DFT results

cubic Ge (Fd-3m, no. 227), fully relaxed (001)[100] shear deformation by DFT-r2SCAN -> distance between the Ge-Ge neighbours that the load stretches most (at 0% shear strain) 2.460 Å, distance between the Ge-Ge neighbours that the load stretches most (at 1.4% shear strain) 2.466 Å, distance between the Ge-Ge neighbours that the load stretches most (at 3.5% shear strain) 2.475 Å, distance between the Ge-Ge neighbours that the load stretches most (at 7% shear strain) 2.493 Å, distance between the Ge-Ge neighbours that the load stretches most (at 10.5% shear strain) 2.512 Å, distance between the Ge-Ge neighbours that the load stretches most (at 14% shear strain) 2.528 Å